DFT results

At the r²SCAN level, a Ga atom (bonded to 4 O; 3.44 Å from the defect) at an O vacancy holding one H (charge -1; as H on metal; the missing O was bonded to 2 In and 2 Zn; nearest metals Zn at 1.9 Å, In at 2.0 Å, In at 2.5 Å, Zn at 2.8 Å and In at 3.5 Å) in melt-quenched amorphous InGaZnO4 (quench rate 270 K/ps) (remark: such values missed their lab check; a learned potential made the glass; metals trap two of the electrons, and in HSE06 such forms are almost never as stable as charge +1; includes a lasting rearrangement of the glass) shows a ⁷¹Ga quadrupole coupling constant (C_Q) of -12.3 MHz and an asymmetry parameter of the nuclear quadrupole interaction of 0.68.